{"compound": "bare monoclinic HfO2(-111) slab", "system": "one impact of a neutral 25 eV He atom, incident along the normal, on a line that passes 0.80 Å from O 1.2 Å below the top and 1.59 Å from Hf 1.2 Å below the top, slab at 0 K, at the moment of the greatest force on the projectile", "method": "RPBE on r²SCAN geometries", "remark": "not checked against measurements; one trajectory, not a mean", "potential energy (relative to the slab at rest and the projectile far away) [eV]": 16.53}
{"compound": "gallium nitride GaN", "system": "nearest-neighbor B_Ga–In_Ga pair, charge +1, spin 1/2, about C1 symmetry, nucleus: N with 3 Ga at 1.93 Å, with the most spin", "method": "HSE06", "principal ¹⁴N hyperfine value (smallest in size) [MHz]": -5.98, "principal ¹⁴N hyperfine value (middle in size) [MHz]": -6.00, "principal ¹⁴N hyperfine value (largest in size) [MHz]": 107, "core-polarization part of the isotropic ¹⁴N hyperfine coupling [MHz]": -38.1}
{"compound": "2H-MoS2 (P63/mmc) substitutionally doped with iodine to 7.7×10²⁰ cm⁻³ (2.08% of the sulfur sites)", "system": "bulk layered crystal, periodic array of neutral dopants, at the undoped r2SCAN+rVV10 lattice, no spin-orbit coupling", "method": "LAK on r²SCAN+rVV10 geometries", "remark": "not checked against measurements; its carriers are neither clearly free nor bound", "dopant scattering potential for electrons (rms matrix element times cell volume, between states 1.32 Å⁻¹ apart and 0.00 eV from the band edge) [eV Å³]": 28}
{"compound": "bare Pt(111)", "system": "O atom (in CO; bonded to C; one of 2 alike) of the adsorbed product of the step W(CO)5* → W(CO)4* + CO* (earlier: W(CO)6 dissociates at its bond to CO), coverage 0.94 per nm²", "method": "r²SCAN on r²SCAN+rVV10 geometries", "remark": "the program warned about the relaxation's electronic state; the product may have lower forms", "Bader charge of O (ground state) [e]": -1.09, "Bader charge of O (with the core hole, counting its charge) [e]": -0.71, "adsorbate's gain of Bader electrons with the core hole (which overstates the charge transfer)": 0.91}
{"compound": "aqueous [Cr(H3SiO4)(OH)(H2O)4]⁺", "system": "octahedral, quartet, ligand bound by 1 O, protonated at O ×3; ligand, in any protonation state: silicate", "method": "ωB97M-V/SMD//B3LYP-D4 with no outer waters", "Wiberg bond order from Cr to the ligand's O": 0.56, "Wiberg bond order from Cr to hydroxide": 0.61, "lowest Wiberg bond order from Cr to water": 0.25, "highest Wiberg bond order from Cr to water": 0.33}
{"compound": "H atom in an interstitial position near the boundary between orthorhombic Hf0.5Zr0.5O2(100) and amorphous Al2O3", "system": "0.2 Å into the orthorhombic Hf0.5Zr0.5O2 from interface 2, bonded to 1 O at charge +1, bonded to 1 Al at charge -1, Fermi level at the VBM of orthorhombic Hf0.5Zr0.5O2, against H2 molecules", "method": "HSE06", "remark": "one site in one model; the H stays a proton, with its electrons on the stack's own atoms; not checked against measurements", "formation energy (charge 0) [eV]": 2.11}
{"compound": "gaseous IrH(CO)2", "system": "name: dicarbonylhydridoiridium", "method": "binary-encounter-Bethe (BEB) theory on G0W0 levels//ωB97X-D3(BJ)", "remark": "not checked against measurements", "peak total electron-impact ionization cross section [Å²]": 13.8, "electron energy at the peak of the ionization cross section [eV]": 78}
{"compound": "Si30B8O72 model of borosilicate glass with four B for every 15 Si", "system": "reaction Si-O + HCl → Si-Cl + H-O of one molecule with one Si-O bond, at one 1.63 Å bond picked for a low product, with the attacked Si bonded to 4 O, and the leaving O to 1 B and 1 Si at an angle of 137° to the bond, with the molecule beside it, before it reacts", "method": "r²SCAN+rVV10", "remark": "the glass is a bond-switching model", "Bader charge of the attacked Si [e]": 3.27, "Bader charge of the leaving O [e]": -1.63, "Bader charge of the molecule's Cl [e]": -0.31, "Bader charge of the transferred H [e]": 0.33}
{"compound": "gallium vacancy near the heterointerface of pseudomorphic Al0.25Ga0.75N grown on GaN(0001)", "system": "1.6 Å into the GaN from interface 2, the N face, (000-1), of GaN against Al0.25Ga0.75N, at a site bonded to 4 N", "method": "HSE06", "remark": "one site in one model; the defect moves or rebonds away from this site; this method missed its lab check; includes rebonding", "mass-weighted displacement ΔQ between the charge states (+3/0) [amu^½ Å]": 11.5}
{"compound": "Si", "system": "nearest-neighbor Ge_Si–F_i pair, net spin 1 μB at charge 0 and 0 μB at charge -1, in a metastable form at charge 0", "method": "DD-r²SCAN", "remark": "one charge is never the lowest (negative U); the pair isn't bound at some charges; such values missed their lab check", "effective phonon energy (charge 0, along the 0/-1 configuration coordinate) [meV]": 25, "relaxation energy (charge -1, from the geometry of charge 0) [eV]": 0.17, "Huang Rhys factor (charge -1, from the geometry of charge 0)": 5.3, "effective phonon energy (charge -1, along the 0/-1 configuration coordinate) [meV]": 32, "emission width at 0 K (electron capture at charge 0) [eV]": 0.19}
{"compound": "amorphous In-Ga-O with In:Ga = 2:1", "system": "In atom (neighbours O at 2.09, 2.17, 2.18, 2.22 and 2.23 Å; H at 1.94 Å; nearest metal Ga at 3.09 Å; 1.94 Å from the defect) at an O vacancy holding two H (charge +2; as one H on metal and a hydroxyl; the missing O was bonded to 4 In; nearest metals In at 2.1 Å, In at 2.2 Å, In at 2.5 Å, In at 2.6 Å and Ga at 3.6 Å)", "method": "LAK ΔSCF on r²SCAN geometries", "remark": "not checked against measurements; a learned potential made the glass; without the cell's charged background, about 0.2 eV higher per unit of positive charge", "core-level In 3d binding-energy shift (relative to its element's mean in the defect-free film) [eV]": -0.10}
{"compound": "H-terminated Ge(110) (one H per top Ge atom) with 2.2 HCl per nm² adsorbed", "system": "reaction HCl(g) → HCl(surface, split or whole), 1.36 nm² cell", "method": "r²SCAN+rVV10", "remark": "this method missed its lab check on metals; a rebuilt layer, which a real surface needn't reach", "mean reaction energy (from zero up to this coverage) [eV]": -0.34, "mean reaction energy (from 1.5 per nm² up to this coverage) [eV]": -0.42}
{"compound": "indium aluminum nitride InAl7N8", "space_group": "Cm", "system": "Sr_In, an ordered alloy", "method": "r²SCAN with HSE06 band edges + a polaron self-interaction correction", "remark": "this method missed its lab check on levels", "zero phonon line (electron capture at charge 0) [eV]": 2.72, "relaxation energy (electron capture at charge 0) [eV]": 0.72, "mean phonon energy (electron capture at charge 0) [meV]": 69, "lower bound on the Huang Rhys factor (electron capture at charge 0)": 10.4, "classical barrier to nonradiative capture (electron capture at charge 0) [eV]": 1.39, "emission width at 300 K (electron capture at charge 0) [eV]": 0.56}
{"compound": "inward F diffusion at stepped Ir(211)", "system": "the most weakly bound atom of an adsorbed layer of 5.5 F atoms/nm² (4 per cell), with the others left on the surface, from its most stable site on the surface to that up to 2.15 Å deep", "method": "r²SCAN+rVV10 on rescaled rev-vdW-DF2 geometries", "remark": "not checked against measurements; the saddle leads to a state with a displaced host atom", "overall barrier (without zero-point energy) [eV]": 4.94}
{"compound": "amorphous Ga-Zn-O with Ga:Zn = 2:1", "system": "Ga atom (bonded to 5 O at 1.86 to 2.09 Å), defect-free, quenched sample 6", "method": "HSE06 on r²SCAN geometries", "remark": "such values missed their lab check; a learned potential made the glass", "quadrupole coupling C_Q of ⁷¹Ga [MHz]": 22.3}
{"compound": "OH on Mo(321) with 1.2 preadsorbed C6H6 per nm²", "system": "1.67 nm² cell", "method": "optB88-vdW//rev-vdW-DF2", "remark": "the same calculation in rev-vdW-DF2 missed its lab check on clean surfaces", "formation energy (against H2O(g) and H2(g)) [eV]": -1.80}
{"compound": "a regular Si-Si bond with added F near the interface of SiO2 on Si(001) (model 2)", "system": "1.9 Å into the Si from interface 1", "method": "HSE06", "remark": "one site in one model; not checked against measurements", "binding energy (positive if bound) relative to interstitial F 7.2 Å into the Si (Fermi level at the VBM of Si) [eV]": 1.57, "binding energy (positive if bound) relative to interstitial F 7.2 Å into the Si (Fermi level at mid-gap of Si) [eV]": 1.57}
{"compound": "amorphous In-Ga-O with In:Ga = 3:1", "system": "O atom (bonded to 3 In and 1 Ga at 2.03 to 2.21 Å), defect-free, quenched sample 8", "method": "r²SCAN", "remark": "such values missed their lab check; a learned potential made the glass", "quadrupole coupling C_Q of ¹⁷O [MHz]": 2.32, "field-gradient asymmetry η": 0.68}
{"compound": "gas-phase dissociative electron attachment e⁻ + ScEt3 → ScEt2 + C2H5⁻", "method": "r²SCAN-D4//ωB97X-D3(BJ)", "remark": "not checked against measurements", "thermochemical threshold energy at 0 K [eV]": 3.19}
{"compound": "monoclinic Ga2O3", "system": "nearest-neighbor Sn_Ga–V_O pair, on the Ga site with 4 O neighbours at a mean 1.84 Å and the O site with 3 Ga neighbours at a mean 1.91 Å, net spin 1 μB at charge +2 and 0 μB at charge +1, in a metastable form at charge +2", "method": "DD-r²SCAN", "remark": "one charge is never the lowest (negative U); the pair isn't bound at some charges; such values missed their lab check", "emission width at 0 K (electron capture at charge +2) [eV]": 0.50}
{"compound": "tetragonal (P42/nmc) Hf0.75Zr0.25O2 with Sc on 12.5% of the cation sites and compensating vacancies on 3.12% of the O sites", "system": "stress-free, one quasi-random Hf21Zr7Sc4O62 cell", "method": "LDA", "remark": "not checked against measurements", "mean optical permittivity": 5.26}
{"compound": "amorphous phase of In-Ga-Zn-O with 5:1:6 cation stoichiometry", "system": "O atom (of a hydroxyl; neighbours Zn at 1.98 Å (which has 4 O), Zn at 2.00 Å (4 O), In at 2.20 Å (5 O); H at 1.007 Å; 1.01 Å from the defect) at interstitial H (charge +1; as a hydroxyl; nearest metals Zn at 2.4 Å, Zn at 2.4 Å, In at 2.6 Å, Ga at 2.7 Å and In at 2.9 Å)", "method": "r²SCAN", "remark": "not checked against measurements; a learned potential made the glass; without the cell's charged background, about 0.2 eV higher per unit of positive charge; with the core hole its sign may differ", "initial-state O 1s binding-energy shift (relative to its element's mean in the defect-free film) [eV]": 1.30, "initial-state O 1s binding-energy shift (relative to the same atom without the defect) [eV]": 1.73}
{"compound": "NiAl intermetallic", "space_group": "Pm-3m", "system": "Cu-O complex (substitutional Cu and off-center substitutional O on two Ni sites), CsCl type structure, 108-site supercell, 3.12 Å apart, on lattice sites 2.86 Å apart, sharing 2 host neighbours, O beside 4 Al and 1 Ni", "method": "RPBE on rescaled r²SCAN geometries", "remark": "not checked against measurements; may include binding to the vacancy beside O", "binding energy (positive if they attract) [eV]": -0.067}
{"compound": "amorphous In-Zn oxide (In:Zn = 5:1)", "system": "O atom (bonded to 2 In and 1 Zn; 3.68 Å from the defect) at two interstitial H from a split H2 (charge 0; as one H on metal and a hydroxyl; the metals nearest to either H are In at 1.8 Å, Zn at 2.3 Å, In at 2.6 Å, In at 2.8 Å and In at 3.2 Å)", "method": "HSE06 on r²SCAN geometries", "remark": "such values missed their lab check; a learned potential made the glass", "quadrupole coupling C_Q of ¹⁷O [MHz]": 2.87}